## Nb3WC4 (space group Pm-3m)
r2SCAN+rVV10 results
mass density: 9.68 g/cc
ΔE vs. competing phases: 117 meV/atom
crystal binding energy relative to isolated atoms: 7.88 eV/atom
DOS(E_F): 0.38 per eV per atom

## NiAs-type MgSe
G0W0 from r2SCAN (with r2SCAN's spin-orbit coupling added) results
computed spin-orbit-corrected G0W0 minimum direct gap: 4.02 eV
computed offset of the smallest direct gap above the band gap in G0W0 with SOC: 0.02 eV